WC run on TiSiC2 (space group P-4m2, No. 115) finished: calculated energy gap = 0.37 eV
RPBE run on ZnO (space group F-43m), at 10 GPa finished: calculated energy gap = 0.75 eV [experimental value: ZnO (zinc blende, F-43m) at ambient pressure: band gap = 3.27 eV]